{"formula": "substitutional rhenium on an tungsten site in a-W36Si14N50", "case": "mean over sites", "xc": "PBEsol on r2SCAN geometries", "remark": "not checked against measurements; a learned potential made the glass; sites were chosen for an easy hop of the host's atom", "vacancy binding energy, Eb, with a neighbouring W vacancy (positive if attractive) [eV]": -0.45}
{"formula": "substitutional lithium on an tungsten site in a-W50Si20N30", "case": "mean over sites", "xc": "PBEsol on r2SCAN geometries", "remark": "not checked against measurements; a learned potential made the glass; only 2 sites gave a value; sites were chosen for an easy hop of the host's atom", "vacancy binding energy, Eb, with a neighbouring W vacancy (positive if attractive) [eV]": 0.19}
{"formula": "substitutional magnesium on an tungsten site in a-Ta40W35Si25", "case": "mean over sites", "xc": "RPBE on r2SCAN geometries", "remark": "not checked against measurements; a learned potential made the glass; only 1 site gave a value; sites were chosen for an easy hop of the host's atom", "vacancy binding energy, Eb, with a neighbouring W vacancy (positive if attractive) [eV]": -0.09, "vacancy-mediated migration barrier into an adjacent W vacancy [eV]": 1.39, "vacancy-assisted diffusion activation energy measured from the W self-diffusion value (difference of migration barriers, less the binding to the vacancy) [eV]": -1.11}
{"formula": "substitutional phosphorus on an tungsten site in a-W4N", "case": "mean over sites", "xc": "RPBE on r2SCAN geometries", "remark": "not checked against measurements; a learned potential made the glass; sites were chosen for an easy hop of the host's atom", "vacancy binding energy, Eb, with a neighbouring W vacancy (positive if attractive) [eV]": 0.32, "vacancy-mediated migration barrier into an adjacent W vacancy [eV]": 0.45, "vacancy-assisted diffusion activation energy measured from the W self-diffusion value (difference of migration barriers, less the binding to the vacancy) [eV]": -0.67}
{"formula": "substitutional boron on an tungsten site in a-W36Si14N50", "case": "mean over sites", "xc": "PBEsol on r2SCAN geometries", "remark": "not checked against measurements; a learned potential made the glass; some hops don't start from their lowest state; some hops differ from the host atom's; only 2 sites gave a value; sites were chosen for an easy hop of the host's atom", "vacancy binding energy, Eb, with a neighbouring W vacancy (positive if attractive) [eV]": -0.07, "vacancy-assisted diffusion activation energy measured from the W self-diffusion value (difference of migration barriers, less the binding to the vacancy) [eV]": -0.64}
{"formula": "substitutional hafnium on an tungsten site in a-W4N", "case": "mean over sites", "xc": "PBEsol on r2SCAN geometries", "remark": "not checked against measurements; a learned potential made the glass; only 2 sites gave a value; sites were chosen for an easy hop of the host's atom", "vacancy binding energy, Eb, with a neighbouring W vacancy (positive if attractive) [eV]": 0.49, "vacancy-assisted diffusion activation energy measured from the W self-diffusion value (difference of migration barriers, less the binding to the vacancy) [eV]": -1.35}
{"formula": "substitutional niobium on an tungsten site in a-Ru46W28N26", "case": "mean over sites", "xc": "PBEsol on r2SCAN geometries", "remark": "not checked against measurements; a learned potential made the glass; only 2 sites gave a value; sites were chosen for an easy hop of the host's atom", "vacancy binding energy, Eb, with a neighbouring W vacancy (positive if attractive) [eV]": -0.18, "vacancy-mediated migration barrier into an adjacent W vacancy [eV]": 0.91, "vacancy-assisted diffusion activation energy measured from the W self-diffusion value (difference of migration barriers, less the binding to the vacancy) [eV]": -0.20}
{"formula": "substitutional gold on an tungsten site in a-W50Si20N30", "case": "mean over sites", "xc": "RPBE on r2SCAN geometries", "remark": "not checked against measurements; a learned potential made the glass; some hops differ from the host atom's; only 1 site gave a value; sites were chosen for an easy hop of the host's atom", "vacancy binding energy, Eb, with a neighbouring W vacancy (positive if attractive) [eV]": 0.39, "vacancy-assisted diffusion activation energy measured from the W self-diffusion value (difference of migration barriers, less the binding to the vacancy) [eV]": -1.83}
{"formula": "substitutional titanium on an tungsten site in a-Ru46W28N26", "case": "mean over sites", "xc": "PBEsol on r2SCAN geometries", "remark": "not checked against measurements; a learned potential made the glass; only 2 sites gave a value; sites were chosen for an easy hop of the host's atom", "vacancy binding energy, Eb, with a neighbouring W vacancy (positive if attractive) [eV]": -0.18, "vacancy-mediated migration barrier into an adjacent W vacancy [eV]": 0.69, "vacancy-assisted diffusion activation energy measured from the W self-diffusion value (difference of migration barriers, less the binding to the vacancy) [eV]": -0.42}
{"formula": "substitutional beryllium on an tungsten site in a-W36Si14N50", "case": "mean over sites", "xc": "PBEsol on r2SCAN geometries", "remark": "not checked against measurements; a learned potential made the glass; some hops differ from the host atom's; sites were chosen for an easy hop of the host's atom", "vacancy binding energy, Eb, with a neighbouring W vacancy (positive if attractive) [eV]": 0.27}